Calculated properties

Crystal & System & Theory & Remark & min. E$_{seg}$, E(most stable segregation site) − E(most stable site in bulk Ru) [eV] \\
\hline
Ti segregated to the (21$\bar{3}$1) twin boundary in hexagonal close-packed Ru & 1.07 solute atoms per nm² & r2SCAN meta-GGA & this method missed its lab check & -0.50 \\